DFT results

With GGA-PBEsol, we obtain for RuSi (ruthenium monosilicide) (space group P-6m2, hexagonal) a lowest zone-center optical phonon frequency (negative if imaginary) of 271.8 1/cm.